First-principles data

Zn_Hf defect near the interface between amorphous HfO2 and the amorphous InGa3Zn2O8 beneath it, 0.1 Å from interface 1 in a-InGa3Zn2O8, coordinated by 6 O by HISS (remark: one site in one model; a metastable level in HSE06; includes a wider rearrangement of the stack; not converged with the cell's size; its depth differs with its charge; the same calculation in HSE06 missed its lab check) -> trap energy E_T − E_V for the -1/-2 transition, with respect to the a-InGa3Zn2O8 valence band 2.07 eV
GaN(10-10), with one NH2 on each top Ga and one H on each top N, etch step *Ga + *NH2 + HCl(g) → *Ga-Cl + NH3(g) (HCl turning NH2 into NH3; once the site has reacted with 1 HCl), 0.99 nm² cell by HSE06-D3(BJ)//r2SCAN+rVV10 (remark: includes the relief of any strain from the step before; other bonds change too) -> theoretical E_LUMO − E_HOMO of the reacted thin slab (surface states counted, any gas product removed) 3.02 eV, highest occupied orbital energy ε_HOMO of the slab relative to E_vac (post-step, any volatile product removed) -7.00 eV, E_LUMO − E_vac of the slab (after the step, any gaseous product desorbed) -3.98 eV
Si2Ti (Cmcm), random distribution of interstitial oxygen, 12.1 per 100 lattice sites, begun on the site that a later DFT search found by PBEsol -> energy shift per interstitial if initialised instead on the learned-potential site -0.06 eV
3C-CSi, silicon vacancy neighboring oxygen on the carbon site, lowest-energy configuration for each charge state by HSE06 (remark: the spin is unsure; not checked against measurements) -> CTL (0/-1) referenced to the valence band edge, cell volume changed hydrostatically by -1.5% 2.190 eV, CTL (0/-1) referenced to the valence band edge, cell volume changed hydrostatically by +1.5% 2.166 eV, thermodynamic transition level (0/-1) relative to the valence band maximum, uniaxial stress along [110] giving -1% strain, energetically preferred orientation 2.105 eV
otherwise clean Ge(001)-2×1, reaction NH* → N* + H* (decomposition of an adsorbed fragment; the group's H moves to a surface Ge atom that is two bonds from its site) bridging the two atoms of one dimer (Ge and Ge), 2.56 nm² cell by rev-vdW-DF2//r2SCAN+rVV10 (remark: r2SCAN+rVV10 missed its lab check on barriers; a state with two lone dangling bonds may have a lower, spin-polarized form; other bonds change too; the forward barrier counts from a state in which a bond has already changed; the surface rearranged as it relaxed) -> activation energy from the start of the reaction path 2.01 eV
amorphous Ta2O5 surface with OH at an areal density of 4.7 nm⁻², C atom (in C3H9Si; bonded to 3 H and Si; one of 3 alike) of reacted SiMe3Cl (split into C3H9Si (on O) and Cl (with no bond to the surface)), θ = 0.79 nm⁻² by PBEsol ΔSCF on r2SCAN+rVV10 geometries (remark: its lab check passed, but had no case like this; one small patch, and a learned potential made the glass; the surface is metastable, as it has a lower form; other products may be lower) -> C 1s binding energy (referenced to the vacuum level of the adsorbate-free surface, calibrated to one measured line) 288.23 eV
orthorhombic-phase Hf0.5Zr0.5O2 with TiN(111) top and bottom electrodes and 5.6 O atoms added per nm², O atom (bonded to 2 Zr at 2.14 to 2.18 Å and 2 Hf at 2.18 to 2.19 Å; 2.8 Å from the defect's centre; 4.3 Å into the orthorhombic Hf0.5Zr0.5O2 from the electrode's outer plane that the polarization points towards) at an O vacancy (1.5 Å outside the electrode's outer plane that the polarization points towards) in a stack by r2SCAN ΔSCF (remark: atoms' shifts narrowly missed their lab check; one small model of the interface; the oxide has a head-to-head domain wall; includes a wider rearrangement of the stack; atoms move off their sites; the oxide's binding energies are probably too high) -> O 1s BE (vs. E_F, calibrated to one measured line) 531.71 eV
rutile O2Sn (P42/mnm), sulfur on the oxygen site, N↑ − N↓ equivalent to 1 μB at q = +5 and 0 μB at q = +4 by HISS (remark: one charge is never the lowest (negative U); the same atoms are lower as another defect; it has rearranged away from the named sites; an unsure charge correction; such values missed their lab check) -> emission FWHM at 0 K for electron capture in charge state +5 0.45 eV
the reaction N2H4* → NH2NH* + H* on Ru(0001) precovered with 2.9 PF3 per nm², 1.02 nm² cell by optB88-vdW//rev-vdW-DF2 (remark: not checked against measurements) -> ΔE_rxn (species adsorbed separately) -0.51 eV
rutile TiO2 (P42/mnm), Cr on Ti's site, charge 0, spin 1, about C2 symmetry, nucleus: Cr with 6 O at 1.76 to 2.08 Å, part of the defect and with the most spin by r2SCAN on HSE06 geometries (remark: transition-metal guests' couplings missed their lab check; the orbital term is left out, and may be large; in a test radical the isotropic part was over 25% off the all-electron value) -> axial part (A∥ − A_iso)/2 of the ⁵³Cr hyperfine tensor -8.56 MHz
GaP, antimony on the gallium site, S = 1/2 center, net charge -1, symmetry ~C3v by PBEsol on HSE06 geometries -> sum of Ga atomic spin populations 0.26 electrons, sum of P atomic spin populations 0.48 electrons, sum of Sb atomic spin populations 0.26 electrons
Si3H8 adsorbed on Ni/Si-terminated NiSi(111) precovered with 1.9 dmap per nm², 1.54 nm² cell, dmap: 1-dimethylamino-2-propoxide by r2SCAN+rVV10//rev-vdW-DF2 (remark: the same calculation in rev-vdW-DF2 missed its lab check on clean surfaces; an adsorbed state may be short-lived; it may split as it lands; the layer has a lower arrangement that the search missed) -> adsorption energy (negative values indicate binding) -0.42 eV
hydroxylated α-Al2O3(0001), with 15.3 bridging OH per nm², band of the antisymmetric Hf-O stretch of O bonded to two Al and Hf (mixed with the skeletal bend at Al bonded to six O; the higher in wavenumber of 2 such; one mode per cell) at the reacting site after the step O-H* + (O)2HfCl2* → (O)3HfCl* + HCl (earlier: HfCl4 binds at O-H and loses Cl as HCl, then the grafted group loses Cl as HCl to another O-H), 1.4 nm² cell by PBEsol (remark: not checked against measurements; the product may have lower forms; less sure, as it couples to atoms that were held; rough, from few k-points) -> infrared band strength per cell, summed over the two in-plane axes 970 km/mol
amorphous In-Ga-Zn-O (In:Ga:Zn = 3:1:1), O atom (bonded to 3 In and 1 Zn; 3.08 Å from the defect) at an O vacancy with one H 2.1 Å away (charge -1; as H on metal; the missing O was bonded to 1 In and 3 Zn; the metals nearest to the vacant site are Zn at 1.6 Å, Zn at 1.9 Å, In at 2.0 Å, Zn at 2.7 Å and Zn at 3.3 Å) by r2SCAN (remark: not checked against measurements; a learned potential made the glass; it may ionize in a larger cell; metals trap two of the electrons, and in HSE06 such forms are almost never as stable as charge +1; without the cell's charged background, about 0.2 eV higher per unit of positive charge; with the core hole its sign may differ) -> O 1s XPS binding energy shift (initial-state approximation) referenced to the mean of all O sites in the defect-free film 0.33 eV, ΔE_B(O 1s, initial state) with respect to the same site in the defect-free cell -0.17 eV
diamond (Fd-3m) with Ga on 3.12% of the C sites (5.5×10²¹ cm⁻³), periodic array of neutral dopants, at the undoped r2SCAN lattice, no spin-orbit coupling by TASK on r2SCAN geometries (remark: not checked against measurements; its carriers are neither clearly free nor bound; the valence band edge is ill-defined) -> average energy of the Ga p-derived valence-band level, referenced to the valence band maximum -0.71 eV, bottom of the Ga p level in the valence band (above the valence band edge) -0.97 eV, gallium p band top in the valence band above the valence band edge -0.53 eV, occupancy of the Ga-derived p level in the VB 100 %, share on Ga of the Ga p level in the valence band 27 %
m-HfO2, hydrogen interstitial neighboring an oxygen vacancy, O site in a shell of 4 Hf, mean radius 2.20 Å, charge states -1 and -2 with net moments of 0 μB and 1 μB respectively by HISS (remark: such values missed their lab check) -> reorganization energy in charge state -1, from the optimized geometry of charge state -2 0.85 eV, Huang–Rhys factor in charge state -1, starting from the geometry of charge state -2 22, effective mode energy in charge state -1, one-dimensional -1/-2 configuration coordinate 30 meV, reorganization energy in charge state -2, from the optimized geometry of charge state -1 0.76 eV, Huang–Rhys factor in charge state -2, starting from the geometry of charge state -1 20, effective mode energy in charge state -2, one-dimensional -1/-2 configuration coordinate 29 meV
h-BN (P63/mmc), Be on B's site next to Si on B's site, at the measured lattice, charge +1, spin 1/2, about C1 symmetry, nucleus: Si with 4 N at 1.63 to 1.99 Å, part of the defect, 4.06 Å from the atom with the most spin by PBEsol on HSE06 geometries -> ∫(ρ↑ − ρ↓) dV over the atom's Voronoi cell 0.001 electrons
InN (000-1) surface, 2×2, In adatoms, otherwise adsorbate-free, reaction CH4(g) → CH3* + H* (dissociative adsorption; CH3 goes to the In adatom and H to the N rest atom) at an adatom and the nearest rest atom (bare In and bare N), 1.30 nm² surface cell by r2SCAN+rVV10 -> zero-point correction to E_a from the adsorbed state -0.17 eV, ZPE contribution to the saddle-point energy relative to the separated reactants -0.14 eV, ZPE contribution to the adsorption energy of the precursor state before reaction 0.03 eV, zero-point vibrational energy (ZPVE) correction to the reaction energy of the product relative to the separated reactants 0.06 eV
p(2×1)-O/Mo(110) (0.5 ML, threefold hollow), Cl atom (in Cl4W; bonded to W, and to 2 Mo of the surface) of reacted WCl5 (split into Cl4W (on Mo and O) and Cl (on Mo)), θ = 0.89 nm⁻² by RPBE ΔSCF on r2SCAN+rVV10 geometries (remark: its lab check passed, but had no case like this; other products may be lower) -> Cl 2p3/2 core-level binding energy relative to E_F (calibrated against one experimental peak) 199.08 eV
formation of HCO* and OH* from HCOOH* on iridium (111) precovered with CO at an areal density of 3.9 × 10¹⁴ cm⁻², surface cell area 1.03 nm² by rev-vdW-DF2 (remark: this method missed its lab check on clean surfaces' barriers) -> activation barrier relative to the adsorbed reactant 0.47 eV, transition-state energy relative to the separately adsorbed products 0.17 eV, transition-state destabilisation relative to the clean surface, both energies referenced to the gas (positive = less stable) 0.15 eV
gaseous Si(NEtMe)(OMe)2, name: (ethylmethylamido)dimethoxosilicon by G0W0@ωB97X-D3(BJ)//ωB97X-D3(BJ) (remark: not checked against measurements) -> binding energy of occupied level 7 counted down from the HOMO, degenerate levels counted once 11.9 eV, binding energy of occupied level 8 counted down from the HOMO, degenerate levels counted once 12.1 eV, binding energy of occupied level 9 counted down from the HOMO, degenerate levels counted once 12.5 eV, binding energy of occupied level 10 counted down from the HOMO, degenerate levels counted once 12.8 eV, binding energy of occupied level 11 counted down from the HOMO, degenerate levels counted once 13.2 eV, binding energy of occupied level 12 counted down from the HOMO, degenerate levels counted once 14.0 eV
MgCl2(10-14), ligand transfer Cl* + SiI(CH3)3 → I* + SiCl(CH3)3, which hands I to a top Mg atom (originally bonded to 5 Cl), 1.56 nm² cell by transition-state theory on HSE06-D3(BJ)//r2SCAN+rVV10 (remark: r2SCAN+rVV10 missed its lab check on barriers) -> log10 of the kinetic constant in s⁻¹ for the adsorbed molecule passing over the barrier at 150 °C -1.7, log10 of the kinetic constant in s⁻¹ for the adsorbed molecule passing over the barrier at 250 °C 1.0, log10 of the kinetic constant in s⁻¹ for the adsorbed molecule passing over the barrier at 350 °C 2.8
amorphous In-Ga-Zn oxide (In:Ga:Zn = 2:1:2), O atom (bonded to 1 In, 1 Ga and 1 Zn at 1.83 to 2.16 Å), defect-free, quenched sample 6 by r2SCAN (remark: such values missed their lab check; a learned potential made the glass) -> NQCC C_Q for ¹⁷O 4.94 MHz, quadrupolar asymmetry 0.85
clean (10-10) surface of wurtzite ZnO, Cl atom (in Cl2Si; bonded to Si; one of 2 alike) of the adsorbed product of the step SiCl3* → SiCl2* + Cl* (earlier: Si2Cl6 dissociates at its bond to SiCl3; SiCl3 = trichlorosilyl), θ = 0.75 nm⁻² by PBEsol ΔSCF on r2SCAN+rVV10 geometries (remark: not checked against measurements; the product may have lower forms) -> Cl 2p3/2 core-level shift (CLS) from the line of Cl bound to Si in gas-phase Si2Cl6 -0.97 eV